Simulation summary

According to RPBE//r2SCAN+rVV10, the reaction ZrH* + F* + SiH4(g) → ZrH2* + SiH3F(g) at the added Zr atom (originally bonded to 6 F) on β-ZrF₄(100) decorated with a single ZrF₄ unit (1.54 nm² surface cell) (remark: not checked against measurements) has a reaction energy of the ligand's uptake of 1.25 eV. According to ωB97M-V//r2SCAN+rVV10, the reaction Hf* + Cl* + Hacnac(g) → Hf(acnac)* + HCl(g) (acnac = 4-iminopent-2-en-2-olate) at a top Hf atom (originally bonded to 4 O and 3 Cl) on chlorinated m-HfO₂(1̄11), Cl areal density 9.2 × 10¹⁴ cm⁻² (1.31 nm² surface cell) (remark: not checked against measurements; includes the strain of a crowded layer; may include a rearrangement of the surface) has a reaction energy of the ligand's uptake of -1.31 eV. At the r2SCAN+rVV10 level, the reaction TiI* + F* + HI(g) → TiI2* + HF(g) at a top Ti atom (originally bonded to 4 O and 2 F) on fluorinated anatase TiO2(101), with 10.3 F per nm² (1.16 nm² cell) (remark: not checked against measurements; a state may be metastable) shows a reaction energy of the ligand's uptake of 0.68 eV. According to r2SCAN+rVV10, the reaction Sn* + F* + CF3COOH(g) → Sn(CF3COO)* + HF(g) at a top Sn atom (originally bonded to 5 O and 1 F) on fluorinated rutile SnO2(110), with 9.3 F per nm² (1.29 nm² cell) (remark: not checked against measurements; sensitive to the slab's thickness) has a reaction energy of the ligand's uptake of 0.09 eV.